DFT results

[r²SCAN] 4H-silicon carbide, point defect Zr_C, on the 2a site with 4 Si neighbours at a mean 1.89 Å: distance between Zr and its nearest neighbor Si in the +4 charge state = 2.33 Å, distance of the Zr atom from the lattice site, charge +4 = 1.05 Å, distance between Zr and its nearest neighbor Si in the +3 charge state = 2.34 Å, distance of the Zr atom from the lattice site, charge +3 = 1.01 Å, distance between Zr and its nearest neighbor Si in the +2 charge state = 2.34 Å, distance of the Zr atom from the lattice site, charge +2 = 0.96 Å